Within PBEsol, YTiSi (space group P4/nmm) is found to have a density of electronic states g(E) within roughly 0.4 eV on either side of the Fermi level of 1.090 states/eV per atom and a largest normal-mode wavenumber at the simulation cell's Brillouin-zone center of 313.2 cm-1.

Zr3ScSb2 (space group P-4m2) was studied in r2SCAN, where its density of electronic states g(E) within roughly 0.4 eV on either side of the Fermi level equals 0.772 states/eV per atom, its largest normal-mode wavenumber at the simulation cell's Brillouin-zone center equals 288.7 cm-1 and its mixing enthalpy with respect to P4/nmm Sc2Sb and P4/nmm Zr2Sb equals 56.15 meV per atom.